When Ti2Ir6B in P4/mmm is calculated with DFT-r2SCAN, the imaginary part of the dielectric constant due to interband transitions at 3 eV is 37 and the imaginary part of the dielectric constant due to interband transitions at 5 eV is 9.0.
When ThGa in Pnma is calculated with DFT-r2SCAN, the imaginary part of the dielectric constant due to interband transitions at 0.5 eV is 47, the imaginary part of the dielectric constant due to interband transitions at 0.75 eV is 33, the imaginary part of the dielectric constant due to interband transitions at 1 eV is 38, the imaginary part of the dielectric constant due to interband transitions at 1.25 eV is 34, the imaginary part of the dielectric constant due to interband transitions at 1.5 eV is 32 and the imaginary part of the dielectric constant due to interband transitions at 2 eV is 27.